DFT results

HSE06 on r2SCAN geometries predicts that an O atom (bonded to 2 In, 1 Ga and 1 Zn; 3.98 Å from the defect) at an O vacancy (charge 0; the missing O was bonded to 2 In, 1 Ga and 1 Zn; nearest metals In at 1.9 Å, Zn at 2.0 Å, Ga at 2.0 Å, In at 2.1 Å and Zn at 3.3 Å) in amorphous InGaZnO4 (a-InGaZnO4) (remark: such values missed their lab check; a learned potential made the glass) has a ¹⁷O C_Q of -3.14 MHz.